{"formula": "(211) twin boundary of C11b WSi2 with an interstitial B atom", "case": "areal solute density 1/0.85 nm⁻²", "xc": "RPBE", "remark": "not checked against measurements", "segregation energy at the most stable site, relative to an interstitial site in bulk WSi2 (negative = favourable) [eV]": -1.64}